HgAuSeF (P21/m), (101) surface
functional: DFT (r2SCAN)
surface energy σ: 0.16 J m-2

TiV2C2 (R-3m), (01-18) surface
functional: DFT (r2SCAN)
surface energy σ: 2.48 J m-2

CuCd3InS5 (P1), (01-2) surface
functional: DFT (r2SCAN)
remark: may be polar
surface energy σ: 0.43 J m-2

Sc2GeP (Cmcm), (010) slab
functional: DFT (r2SCAN)
surface energy σ: 1.04 J m-2

Cd2SiS4 (I-4), (100) slab
functional: DFT (r2SCAN)
surface energy σ: 0.75 J m-2

Mg7Pd2Ga2 (C2/m), (010) surface
functional: DFT (r2SCAN)
surface energy σ: 0.98 J m-2

Zr4Zn2O (zirconium zinc oxide) (C2/m), (31-1) slab
functional: DFT (PBEsol)
surface energy σ: 1.68 J m-2

STGS (Sr3Ga3TaSi2O14) (P321), (11-21) slab
functional: DFT (r2SCAN)
surface energy σ: 1.18 J m-2

4H-SiC (P63mc), (10-10) surface
functional: DFT (r2SCAN)
surface energy σ: 3.17 J m-2
observed: SiC (hexagonal, P63mc): mean surface energy 3 J/m²

Li2Sr2Mg15 (R-3m), (02-21) surface
functional: DFT (r2SCAN)
surface energy σ: 0.75 J m-2

intermetallic Sc5MgIn2 (P4/mmm), (001) slab
functional: DFT (r2SCAN)
surface energy σ: 1.20 J m-2

brownmillerite-type dicalcium aluminate, (010) slab
functional: DFT (r2SCAN)
surface energy σ: 1.62 J m-2

Nb5Ge3C (P63/mcm), (10-12) surface
functional: DFT (r2SCAN)
surface energy σ: 2.18 J m-2

RbLuCdTe3 (rubidium lutetium cadmium telluride) (Cmcm), (010) slab
functional: r²SCAN+rVV10
surface energy σ: 0.30 J m-2

CaNb2N3 (calcium niobium nitride) (P6_3/mcm), (11-20) slab
functional: DFT (r2SCAN)
surface energy σ: 1.82 J m-2

intermetallic Sr2Mg16In (Cm), (20-1) slab
functional: DFT (r2SCAN)
surface energy σ: 0.71 J m-2

ScTaRu2 (Fm-3m), (331) surface
functional: DFT (r2SCAN)
surface energy σ: 2.71 J m-2

intermetallic La2Pd4Cu3 (Cmce), (130) slab
functional: DFT (r2SCAN)
surface energy σ: 1.20 J m-2

Ag2GaBSe4 (I-4), (102) slab
functional: DFT (r2SCAN)
surface energy σ: 0.33 J m-2

intermetallic Ta2Ni3Ga (P6_3/mmc), (10-13) slab
functional: DFT (r2SCAN)
surface energy σ: 2.51 J m-2

Mg6Ge2Si (Immm), (001) slab
functional: DFT (r2SCAN)
surface energy σ: 0.88 J m-2

CdSiN2 (Pna2_1), (210) slab
functional: DFT (r2SCAN)
remark: may be polar
surface energy σ: 1.88 J m-2

intermetallic MnPd12Bi3 (Im-3m), (321) slab
functional: DFT (r2SCAN)
surface energy σ: 1.29 J m-2

Ba5Bi3O11 (barium bismuth oxide) (Amm2), (111) slab
functional: r²SCAN+rVV10
remark: perhaps lowered by a distortion
surface energy σ: 0.56 J m-2